SCAN predicts that BiSbSTeSe (Cm) (remark: doubtful: it includes the strain energy of another functional's geometry) has an energy of mixing from BiSbSTe2 and BiSbSSe2 in the Cm structure of 8.025 meV/atom.